When Sc3P (Pnma) (r2SCAN structure, axes c < a < b) is calculated with DFT-r2SCAN, the average Fermi velocity is 1.58 ×10⁵ m/s.

We ran LAK on Lu6Ni2Ga (Immm) (r2SCAN structure, axes a < b < c) and found that its average Fermi velocity is 2.34 ×10⁵ m/s.